First-principles data

According to HSE06 hybrid DFT, BiTlCs2Br6 [Fm-3m] has a theoretical least direct gap of 1.91 eV.
At the HSE06 hybrid DFT level, SnHg3F6 [P21/c] shows a theoretical least direct gap of 3.51 eV.